Calculated properties

Formula, Space group, Functional, Density of states N(E) averaged over approximately E_F ± 0.4 eV [states/eV per atom]
Ag₄Pt₄ScY₃, No. 8, r²SCAN, 0.455
Al₃NiRu, No. 65, HSE, 0.346